1. Cu [Fm-3m], atomic silicon adsorbed on the (100) surface, Si line density of one atom per 7.6 Å of ledge, unreconstructed vicinal (9 -1 1) face with ledges along [011] and terraces 11.4 Å across: DFT (PBEsol) (remark: the same calculation in r2SCAN+rVV10 missed its lab check) step-edge binding energy Eb (most favourable terrace site to most favourable step site, positive for attraction to the step) 0.38 eV, change in step line energy upon Si segregation from the terrace to the step edge -50 meV/Å, base-10 logarithm of the occupation of the most favourable step site relative to the most favourable terrace site (dilute Boltzmann approximation, 25 °C) 6.4, base-10 logarithm of the occupation of the most favourable step site relative to the most favourable terrace site (dilute Boltzmann approximation, 200 °C) 4.0, base-10 logarithm of the occupation of the most favourable step site relative to the most favourable terrace site (dilute Boltzmann approximation, 400 °C) 2.8